{"compound": "scandium chromite", "space_group": "Pnma, No. 62", "method": "r2SCANh", "calculated bandgap [eV]": 3.82}
{"compound": "Ca1 La2 Te4", "space_group": "I4̄2d, No. 122", "method": "HSE06 hybrid DFT", "calculated bandgap [eV]": 1.87}
{"compound": "As4 Mg2 Si1 Sn1", "space_group": "I4̄, No. 82", "method": "r2SCAN+rVV10", "shear modulus [GPa]": 28, "tensile modulus [GPa]": 73}
{"compound": "B6 La1 Mn2", "space_group": "Immm, No. 71", "method": "r2SCAN meta-GGA", "cell volume per atom [Å³ per atom]": 9.7}